Calculated properties

Within SevenNet-l3i5 (machine-learned potential), GaAlP2 (gallium aluminum phosphide) (R3m, no. 160) is found to have an atomic volume of 21 Å³/atom.
Na2TaNbO6 (sodium tantalum niobium oxide) (R3, no. 146) was studied in BLYP, where its atomic volume equals 13 Å³/atom.